Calculated properties

monoclinic In2GaAlNP3 (No. 8)
functional: DFT-r2SCAN
unit-cell edge length a: 6.679 angstrom
unit-cell edge length b: 3.858 angstrom
c-axis lattice parameter: 12.83 angstrom
mass density: 4.418 g/cm^3
mean nearest-neighbour distance: 2.261 angstrom
average Ga nearest-neighbor distance: 1.949 angstrom

normal spinel magnesium aluminum oxide, substitutional Sr impurity at the Mg site, sublattice concentration 1/8
functional: DFT-r2SCAN
unit-cell edge length a: 8.159 angstrom
mean distance between the dopant and its 4 nearest neighbours: 2.189 angstrom
volumetric strain based on volume per atom: 2.783 %

monoclinic SrY2F8 (No. 5), substitutional S impurity at the F site (site 3 of 4), sublattice concentration 1/24
functional: DFT-HSE06
unit-cell edge length a: 13.67 angstrom
unit-cell edge length b: 4.292 angstrom
c-axis lattice parameter: 5.754 angstrom
mean distance between the dopant and its 2 nearest neighbours: 2.640 angstrom
volumetric strain based on volume per atom: 5.759 %

orthorhombic Ga3Al3As2Sb4 (No. 25), substitutional Si impurity at the As site, sublattice concentration 1/8
functional: DFT-r2SCAN
unit-cell edge length a: 4.224 angstrom
unit-cell edge length b: 12.74 angstrom
c-axis lattice parameter: 5.997 angstrom
mean distance between the dopant and its 4 nearest neighbours: 2.436 angstrom
volumetric strain based on volume per atom: -0.141 %

hexagonal CoNi2InSb (No. 187)
functional: DFT-r2SCAN
unit-cell edge length a: 4.140 angstrom
c-axis lattice parameter: 5.147 angstrom

trigonal CaMgPd2Ga2 (No. 164), substitutional Cu impurity at the Pd site, sublattice concentration 1/12
functional: DFT-r2SCAN
unit-cell edge length a: 4.369 angstrom
c-axis lattice parameter: 6.881 angstrom
mean distance between the dopant and its 7 nearest neighbours: 2.670 angstrom
volumetric strain based on volume per atom: -0.315 %

LiTaRuSi (F-43m)
functional: DFT-r2SCAN
unit-cell edge length a: 6.008 angstrom

tetragonal Mg2Ir5B2Ge (No. 127), substitutional Sb impurity at the Ge site, sublattice concentration 1/4
functional: DFT-r2SCAN
unit-cell edge length a: 9.454 angstrom
c-axis lattice parameter: 2.937 angstrom
mean distance between the dopant and its 8 nearest neighbours: 2.641 angstrom
volumetric strain based on volume per atom: 1.591 %